{"compound": "indium substituting for hafnium near the interface of amorphous HfO2 on amorphous InGaZn4O7", "system": "6-coordinated site (all O) in amorphous HfO2, 1.1 Å away from interface 2", "method": "r²SCAN", "remark": "one site in one model; a metastable level in HSE06; not converged with the cell's size; the same calculation in HSE06 missed its lab check", "0/-1 CTL referenced to the VBM of amorphous InGaZn4O7 [eV]": 0.47}
{"compound": "O vacancy with added N near the amorphous Al2O3/amorphous InGaZn4O7 interface", "system": "1.0 angstroms inside the InGaZn4O7 (amorphous) from interface 1", "method": "TASK", "remark": "one site in one model; one charge is only metastable; the glass itself may hold the carrier; a nearby site is lower; a lower state of another sort isn't counted; includes a wider rearrangement of the stack; an unsure charge correction; the same calculation in HSE06 missed its lab check", "+5/+2 CTL referenced to the VBM of amorphous InGaZn4O7 [eV]": -0.01}